Computed values

Formula & Space group & Method & Result \\
\hline
Ni$_4$RhPt$_4$ & I4/mmm & r²SCAN & states at Fermi level with spin-orbit coupling 1.00 per eV per atom; cohesive energy with spin-orbit coupling 4.97 eV/atom \\
ScPd$_4$Sn & C2/m & r²SCAN & states at Fermi level with spin-orbit coupling 0.44 per eV per atom \\